First-principles data

Crystal; Case; Theory; Remark; Calculated mean energy of the lowest dopant-induced gap band relative to the valence-band maximum [eV]; Calculated lower edge of the lowest in-gap impurity band relative to the VBM [eV]; Calculated maximum energy of the lowest defect band in the gap above the valence band edge [eV]; Filling of the first impurity band in the gap [%]; Localization on P of the lowest impurity band in the gap [%]; P-neighbor share of the lowest in-gap impurity band [%]
C2/m β-Ga₂O₃ with 8.33% P-for-Ga substitution (3.2×10²¹ dopants per cm³); periodic neutral impurity centers of C1h symmetry, 4 O in the first coordination shell, pristine r2SCAN lattice vectors, non-SOC calculation; HSE06 on r²SCAN geometries; "not checked against measurements; another form is close in energy, and other methods may prefer it"; 0.07; 0.02; 0.12; 100; 1; 54